Q: What does r²SCAN give for Ir on Si's site at the 90° Shockley partial in Si (Fd-3m) (Burgers vector 1/6⟨112⟩, line along ⟨110⟩, glide plane (111), core structure: glide set, with the single-period reconstruction, one defect per 15.4 Å of line)?
A: The shortest interatomic distance from Ir in the bulk crystal (charge state +1) is 2.32 Å and the Löwdin charge of Ir in the bulk, charge state +1 is 0.17 e.

Q: What does r²SCAN give for an extra Ir atom in silicon-rich hydrogenated amorphous silicon nitride (SiN:H) with 13% H (charge 0, mean over cells' lowest sites) (remark: this method missed its lab check; the glass is a bond-switching model; an electronic state is unsure)?
A: The distance between Ir and the closest atom is 1.96 Å.

Q: What does r²SCAN give for an interstitial Ir atom in densified a-SiO2 (q = +2, average of the lowest-energy sites of the cells) (remark: this method missed its lab check; the glass is a bond-switching model)?
A: The distance between Ir and the closest atom is 2.08 Å.